InAs (F-43m) with Se on 3.12% of the As sites (5.6×10²⁰ cm⁻³), periodic array of neutral dopants, at the undoped r2SCAN+rVV10 lattice, no spin-orbit coupling by TASK on r2SCAN geometries (remark: the same calculation in HSE06 missed its lab check; the sampled k-points may miss some valleys) → increase in the absorption threshold energy on adding the same number of electrons to the undoped host in jellium 1.363 eV, conductivity effective mass of the undoped host with an equal electron concentration in jellium 0.261 m_0, unscreened plasma frequency of the undoped host with the same number of electrons in a jellium background 1.71 eV
gas-phase reaction AlCl3(py) → AlCl3 + pyridine, py: pyridine by a collision-limit estimate on PBE0-D3(BJ) (remark: not checked against measurements) → log₁₀ of the upper-bound high-pressure-limit rate coefficient in s⁻¹ at 200 °C -1.0, log₁₀ of the upper-bound high-pressure-limit rate coefficient in s⁻¹ at 300 °C 2.4, log₁₀ of the upper-bound high-pressure-limit rate coefficient in s⁻¹ at 400 °C 4.7
cubic Rh (space group Fm-3m), [11-2] shear on (111) at fixed hydrostatic p = 8 GPa, other σ<sub>ij</sub> relaxed, σ and ε taken with respect to the unsheared state at p by r2SCAN meta-GGA → length of the most stretched Rh–Rh bond at 0% shear strain 2.663 Å, length of the most stretched Rh–Rh bond at 1.4% shear strain 2.680 Å, length of the most stretched Rh–Rh bond at 3.5% shear strain 2.706 Å, length of the most stretched Rh–Rh bond at 7% shear strain 2.753 Å, length of the most stretched Rh–Rh bond at 10.5% shear strain 2.804 Å, length of the most stretched Rh–Rh bond at 12.2% shear strain 2.832 Å
platinum (110) surface, bare before adsorption, with 18.4 × 10¹⁴ Cl atoms/cm² adsorbed, removal of one surface atom as Pt(g), lateral cell area of 0.87 nm² by rev-vdW-DF2//r2SCAN+rVV10 (remark: not checked against measurements; a rebuilt layer, which a real surface needn't reach; an upper bound) → lowest removal energy found among the sites, with any ligands supplied by the surface 5.94 eV
acetylacetone (enol) adsorbed on bare anatase TiO2(101), 0.86 intact molecules per nm² by RPA+rSE@PBEsol//r2SCAN+rVV10 (remark: this method missed its lab check) → adsorption energy (negative if bound) -1.48 eV
Cl on O's site in amorphous In-Ga oxide (In:Ga = 3:1), Fermi level at the conduction band minimum, against ½Cl2 and ½O2 by HSE06 hybrid DFT (remark: a learned potential made the glass; not checked against measurements; the sites that gave a value needn't be typical; some sites trap no further electrons; some of its traps are shallow in r2SCAN, and may ionise in a larger cell) → site-to-site standard deviation of the formation energy in charge state -1 0.87 eV
beta-Si3N4 (space group P63/m), C on Si's site next to a vacancy of N, charge +1, Cs symmetry, local vibrational mode: the 2nd highest of 2 by r2SCAN meta-GGA → ¹²C→¹³C isotope shift of the harmonic frequency for the defect's C atom -27.9 cm^-1
CCO(ads) on W(110) by rev-vdW-DF2 (remark: this method missed its lab check) → formation energy taking CH<sub>4</sub>(g), H<sub>2</sub>O(g) and H<sub>2</sub>(g) as reference states 1.70 eV
an isolated pair of neutral Al and Hg atoms, lowest electronic state found, classical scattering by the repulsive part of the potential, Al striking Hg at rest, by laboratory energy by scalar-relativistic r2SCAN (remark: not checked against measurements) → nuclear stopping cross-section ε<sub>n</sub> at an incident energy of 113 eV 97.0 eV Å², nuclear stopping cross-section ε<sub>n</sub> at an incident energy of 340 eV 179 eV Å², nuclear stopping cross-section ε<sub>n</sub> at an incident energy of 1135 eV 308 eV Å², nuclear stopping cross-section ε<sub>n</sub> at an incident energy of 3404 eV 464 eV Å²
rutile TiO<sub>2</sub> with 1 Ti replaced by Al and 1 O by Cl in a supercell of 16 formula units, minimum-energy arrangement among those tried, cell and ions relaxed to zero stress, Cm, a ≤ b along the undistorted rutile axes, single-domain state, fixed cell, 0 K by r2SCAN+rVV10 with PBEsol's Born charges and ε∞ (remark: this method missed its lab check; the rutile cell can't hold a distortion that may lower it; a very soft mode makes the permittivity uncertain along one axis; the cell is polar, so this may be a frozen ferroelectric's response; undoped rutile TiO2 comes out much too soft) → mean static dielectric constant ε<sub>0</sub> 247, total (electronic + ionic) dielectric constant along a 96.8, b-axis static k value 96.8, static permittivity parallel to the c axis 550
amorphous SiO<sub>2</sub> with a methylated surface, used as a model of SiOCH, having 2.8 Si-CH<sub>3</sub> and 1.4 OH per square nanometer, reaction OH* + pyrrole → NC4H4* + H2O, surface cell area 1.45 nm², p = 10 Pa by transition-state theory on ωB97M-V//r2SCAN+rVV10 (remark: not checked against measurements; one patch of a glass that a learned potential made; the slab may have a lower form) → activation energy from the local Arrhenius slope for gaseous product desorption at 250 °C 0.25 eV, log10 k in s⁻¹ for the product desorption step at 250 °C 12.2
adlayer of EtCp on Al/Co-terminated CoAl(110), simulation cell of 1.6 nm² in the surface plane by r2SCAN+rVV10//rev-vdW-DF2 (remark: not checked against measurements; the slab's lower magnetic state isn't used) → adlayer formation energy per adsorbate at 0.6/nm², with gaseous CH<sub>4</sub> and H<sub>2</sub> as reference states 6.18 eV, adlayer formation energy per adsorbate at 1.3/nm², with gaseous CH<sub>4</sub> and H<sub>2</sub> as reference states 6.21 eV, adlayer formation energy per adsorbate at 1.9/nm², with gaseous CH<sub>4</sub> and H<sub>2</sub> as reference states 6.34 eV, adlayer formation energy per adsorbate at 2.5/nm², with gaseous CH<sub>4</sub> and H<sub>2</sub> as reference states 6.40 eV, adlayer formation energy per adsorbate at 4.4/nm², with gaseous CH<sub>4</sub> and H<sub>2</sub> as reference states 6.98 eV
amorphous In-Zn oxide (In:Zn = 2:1), O atom (bonded to 2 In and 2 Zn at 1.94 to 2.27 Å), defect-free, quenched sample 1 by LAK on r2SCAN geometries (remark: such values missed their lab check; a learned potential made the glass) → nuclear quadrupole coupling constant C_Q of ¹⁷O -0.82 MHz
bixbyite In<sub>2</sub>O<sub>3</sub>, O–H complex (O<sub>i</sub>–H<sub>i</sub>), charge state -1 by r2SCAN meta-GGA (remark: such values missed their lab check) → initial-state ΔBE(O 1s) vs. defect-free crystal (single atom at r = 0.5 Å from defect center) -0.29 eV, average change in oxygen 1s binding energy from its perfect-crystal value for 3 atoms 2.4 Å from the defect center (initial-state approximation) -1.15 eV, average change in oxygen 1s binding energy from its perfect-crystal value for 3 atoms 2.7 Å from the defect center (initial-state approximation) -0.32 eV, average change in oxygen 1s binding energy from its perfect-crystal value for 2 atoms 3.3 Å from the defect center (initial-state approximation) -0.35 eV
gaseous IrF⁺, quartet, cation of: iridium monofluoride by ωB97M-V//ωB97X-D3(BJ) (remark: the doublet is spin-contaminated, so the true gap may differ much) → ΔE<sub>elec</sub> (doublet − quartet) 0.42 eV
the gas-phase dissociation RuCpH⁻ → RuCp⁻ + H by ωB97M-V//ωB97X-D3(BJ) (remark: not checked against measurements; a ground state's spin is unsure) → 0 K dissociation energy 3.24 eV
fragmentation of adsorbed MoO<sub>2</sub>Cl<sub>2</sub> into adsorbed MoO<sub>2</sub>Cl and one chlorine adatom on the Si-terminated (112) face of tetragonal MoSi<sub>2</sub> with silicon predeposited at an areal density of 16.9 atoms/nm², simulation cell of 1.24 nm² in the surface plane by harmonic transition-state theory on r2SCAN+rVV10//rev-vdW-DF2 (remark: the same calculation in rev-vdW-DF2 missed its lab check on clean surfaces' barriers; the surface itself rearranges; the layer rearranges into a lower form than its reference; the layer has a lower arrangement that the search missed; counts from the reactant's rearranged layer; may be too fast, as any rise to the separated fragments isn't counted) → log10 of the rate constant of the forward reaction in s⁻¹ at 200 °C 9.4, log10 of the rate constant of the forward reaction in s⁻¹ at 300 °C 9.9, log10 of the rate constant of the forward reaction in s⁻¹ at 400 °C 10.3
bare Ru(0001) slab, reaction HfCpCl3 → Hf(C5H5)Cl2* + Cl* (HfCpCl3 = trichloro(cyclopentadienyl)hafnium) at a full inhibitor layer of (dimethylamino)trimethylsilane (bound by SiMe3(NMe2) → SiC5H14N* + ½ H2; 1.9 per nm²), surface cell area 1.57 nm², p = 10 Pa by transition-state theory on r2SCAN+rVV10 (remark: not checked against measurements; from a constrained structure, not a true saddle; the inhibitors move aside, over an unknown barrier; the product can fall back, so it assumes a further step that takes 1 s; the top may be a constrained point on the way into the layer; with estimated vibrations) → log10 of the site-normalized net reaction rate in s⁻¹ at 150 °C, with competing channels neglected -2.3, log10 of the site-normalized net reaction rate in s⁻¹ at 250 °C, with competing channels neglected -2.6, log10 of the site-normalized net reaction rate in s⁻¹ at 350 °C, with competing channels neglected -4.3
P-doped Ir Σ5 (210)[001] symmetric tilt grain boundary (fcc), lowest-energy interstitial site, one solute atom per 0.83 nm² by r2SCAN meta-GGA (remark: this method missed its lab check) → ΔE<sub>seg</sub> (bulk Ir substitutional reference, negative = exothermic segregation) -2.01 eV
a free-standing (001) film of 6 cation layers cut from polar orthorhombic (Pca21) Hf0.5Zr0.5O2, polar axis c, Hf and Zr in alternate planes, with 1 NH3 taken up on each face per 26 Å² cell, faces named by its polarization as cut by r2SCAN+rVV10 (remark: not checked against measurements; the film left that phase as it relaxed, and what it became depends on the search) → mean bond length in cation plane 1 from the P+ surface 2.102 Å, mean bond length in cation plane 2 from the P+ surface 2.117 Å, mean bond length in cation plane 3 from the P+ surface 2.120 Å, mean bond length in cation plane 4 from the P+ surface 2.120 Å, mean bond length in cation plane 5 from the P+ surface 2.117 Å, mean bond length in cation plane 6 from the P+ surface 2.098 Å
pair of neutral N and Tc atoms in vacuum, head-on impact, CM-frame energies, lowest electronic state obtained by scalar-relativistic r2SCAN (remark: not checked against measurements; r2SCAN's free Tc atom has a configuration that isn't the lowest in CCSD(T)) → minimum approach distance at an energy of 1 eV 1.255 Å, minimum approach distance at an energy of 3 eV 1.219 Å, minimum approach distance at an energy of 10 eV 1.130 Å, minimum approach distance at an energy of 30 eV 0.996 Å, minimum approach distance at an energy of 100 eV 0.810 Å, minimum approach distance at an energy of 300 eV 0.627 Å
gas-phase reaction WOCl → WCl + O by a collision-limit estimate on ωB97M-V//PBE0-D3(BJ) with Lindemann falloff (remark: not checked against measurements) → log10 of an upper bound on the rate constant in s⁻¹ at 300 °C, in 100 Pa of N<sub>2</sub> -54.4
molecular O<sub>2</sub> interstitial defect in amorphous InZnO (In/Zn = 1/1), at a site beside a void where it rests at charge 0 as a triplet O2 molecule, with O bonded to In at 2.60 Å, and O bonded to Zn at 2.29 Å, Zn at 2.40 Å, Fermi level at the conduction band minimum, against O2 gas by r2SCAN meta-GGA (remark: a learned potential made the glass; not checked against measurements, and a related check on crystals missed; without dispersion; one site in one model; includes a lasting rearrangement of the glass) → defect formation energy, q = -1 0.85 eV
Si, substitutional Ni atom, charge -1, spin 1/2, about Cs symmetry, nucleus: Ni with 4 Si at 2.23 to 2.27 Å, part of the defect and with the most spin by DD-PBE0 on HSE06 geometries (remark: transition-metal guests' couplings missed their lab check; not the lowest state that a search found; the ground state is unsure; the orbital term is left out, and may be large) → dipolar hyperfine parameter T for ⁶¹Ni (A<sub>∥</sub> = A<sub>iso</sub> + 2T) 28.5 MHz
HfO<sub>2</sub> on InGaZnO<sub>4</sub> (both amorphous), O atom (bonded to 1 Ga at 1.92 Å, 1 Zn at 1.97 Å and 1 In at 2.07 Å; 6.4 Å into the amorphous InGaZnO4 from the interface) in a stack by PBEsol ΔSCF on HSE06 geometries (remark: atoms' shifts narrowly missed their lab check; one small model of the interface) → O 1s binding energy shift relative to the average inside the amorphous InGaZnO<sub>4</sub> -0.44 eV, initial-state O 1s core-level shift with respect to the average line position inside the a-InGaZnO<sub>4</sub> -0.33 eV, electronic relaxation contribution to the O 1s BE shift from the average over interior oxygen atoms of the amorphous InGaZnO<sub>4</sub> -0.11 eV
zincblende GeSi, Rh atom occupying a Si lattice site by DD-RSH-CAM → nearest-neighbour Rh–Ge distance, charge state +1 2.40 Å, off-center distance of the Rh dopant, charge state +1 0.10 Å, nearest-neighbour Rh–Ge distance, charge state 0 2.37 Å, off-center distance of the Rh dopant, charge state 0 0.06 Å, nearest-neighbour Rh–Ge distance, charge state -1 2.31 Å, off-center distance of the Rh dopant, charge state -1 0.32 Å
2D GeS (monolayer, SnS prototype), +4% zigzag strain, transverse lattice parameter fixed, optimized from a polar starting geometry by DFT (PBEsol) (remark: not checked against measurements) → armchair-direction 2D stress (positive in tension) 0.92 N/m, normal component of the 2D stress tensor along zigzag (tension-positive convention) 1.96 N/m
amorphous indium zinc oxide with an atomic In:Zn ratio of 1:5, O atom (bonded to 1 In and 3 Zn; 2.86 Å from the defect) at an O vacancy holding one H (charge +1; as H on metal; the missing O was bonded to 4 Zn; nearest metals Zn at 2.0 Å, Zn at 2.1 Å, Zn at 2.2 Å, Zn at 2.6 Å and Zn at 3.6 Å) by HSE06 on r2SCAN geometries (remark: such values missed their lab check; a learned potential made the glass; includes a lasting rearrangement of the glass) → nuclear quadrupole coupling constant C_Q of ¹⁷O -2.44 MHz
V_O + 2 H near the a-Al<sub>2</sub>O<sub>3</sub>/a-InGa<sub>3</sub>Zn<sub>2</sub>O<sub>8</sub> interface, 2.6 Å into the a-InGa<sub>3</sub>Zn<sub>2</sub>O<sub>8</sub> from interface 1 by HSE06 hybrid DFT (remark: one site in one model; includes a wider rearrangement of the stack; not checked against measurements) → dissociation energy into 2 separate interstitial H atoms 5.5 Å into amorphous InGa<sub>3</sub>Zn<sub>2</sub>O<sub>8</sub> (positive if bound), Fermi level at the conduction band minimum of amorphous InGa<sub>3</sub>Zn<sub>2</sub>O<sub>8</sub> -0.04 eV
the reaction CH3CCH2* → CH2CCH2* + H* on Al-terminated θ-CuAl2(001) by RPBE//rev-vdW-DF2 → energy barrier for the surface reaction from the adsorbed initial state 1.57 eV
lacunar spinel GaNb<sub>4</sub>S<sub>8</sub>, after r2SCAN structural relaxation by LAK + Boltzmann transport with a constant mean free path (remark: the same calculation in r2SCAN missed its lab check) → Hall carrier concentration n<sub>H</sub> at 295 K (from the magnitude of the mean R<sub>H</sub>) 0.686 ×10²² cm⁻³, Hall mobility at 295 K divided by the mean free path in nm 2.06 cm2/V·s
4H-CSi, O–Cl complex (O<sub>i</sub>–Cl<sub>C</sub>), 4H host, defect with charge -1 and Cs point-group symmetry by HSE06 at r2SCAN's lattice (remark: further local modes may be missing) → average distance between the defect O atom and 2 neighboring Si atoms 1.693 Å